DFT results

Q: What does LAK with a full core hole on r2SCAN geometries give for an O atom (neighbours Ga at 1.85 Å (which has 5 O), In at 2.16 Å (6 O), In at 2.23 Å (6 O)) in amorphous In-Ga-Zn oxide (In:Ga:Zn = 3:2:1) (defect-free, quenched sample 3, 1 eV broadening, energy scale calibrated to ZnO's measured peak) (remark: such values missed their lab check; a learned potential made the glass)?
A: The O K-edge absorption threshold (taken at a cross-section of 0.25 Mb) is 531.51 eV, the center of gravity of the O K-edge absorption from 528 to 548 eV is 538.33 eV, the photon energy of the 1st of 5 absorption maxima at the oxygen K edge is 532.7 eV, the photon energy of O K-edge absorption peak 2 of 5 is 534.7 eV, the oxygen K-edge NEXAFS peak position (3rd peak out of 5) is 536.4 eV and the 4th peak energy in O K-XANES (of 5 peaks) is 539.7 eV.